Computed values

With HISS, we obtain for the (010) surface of Ru3Co2Ni2 (Cm) (5.1 Å film) (remark: doubtful: it includes the strain energy of another functional's geometry) a surface energy per unit area of 2.12 J m⁻².
With SevenNet-l3i5 (machine-learned potential), we obtain for a Mg1 Rh1 Ru1 Si1(1 1 0) slab (F$\bar{4}$3m, No. 216) (12.6 Å thick film) a surface energy per unit area of 1.53 J m⁻².
Calculations on an Ag2 Co1 Cu1(11$\bar{2}$0) slab (R3m, No. 160) (6.8 Å thick film) with DFT-r2SCAN yield a surface energy per unit area of 1.13 J m⁻².
With DFT-PBEsol, we obtain for the (11-20) surface of CePdP (P63/mmc) (4.1 Å film) a surface energy per unit area of 1.46 J m⁻².
Calculations on a trirutile-type nickel(II) antimonate(1 0 0) slab (4.7 Å thick film) with DFT-r2SCAN yield a surface energy per unit area of 1.47 J m⁻².
With DFT-PBEsol, we obtain for the (11-20) surface of Hf2Ta2C3 (R3m) (6.4 Å film) a surface energy per unit area of 3.43 J m⁻².
With DFT-r2SCAN, we obtain for a Hg1 Sb2(1 1 0) slab (I4$_1$/amd, No. 141) (4.1 Å thick film) a surface energy per unit area of 0.05 J m⁻².
Calculations on a Co4 Ir3(11$\bar{2}$0) slab (R$\bar{3}$m, No. 166) (3.9 Å thick film) with DFT-r2SCAN yield a surface energy per unit area of 2.65 J m⁻².
With PET-OMat-S (machine-learned potential), we obtain for an Ag7 Al1(1 0 0) slab (I4/mmm, No. 139) (10.1 Å thick film) a surface energy per unit area of 0.86 J m⁻².
With optB88-vdW, we obtain for a Ca1 Mg1 P4 Si2(1 0 0) slab (I$\bar{4}$, No. 82) (6.3 Å thick film) (remark: doubtful: it includes the strain energy of another functional's geometry) a surface energy per unit area of 1.00 J m⁻².
Calculations on an As1 Cs2 F6 Rb1(1 1 0) slab (Fm$\bar{3}$m, No. 225) (10.0 Å thick film) with optB88-vdW (remark: doubtful: it includes the strain energy of another functional's geometry) yield a surface energy per unit area of 0.44 J m⁻².
Calculations on a Ca2 Mg1 O3(0 0 1) slab (Immm, No. 71) (19.5 Å thick film) with HSEsol (remark: doubtful: it includes the strain energy of another functional's geometry) yield a surface energy per unit area of 1.61 J m⁻².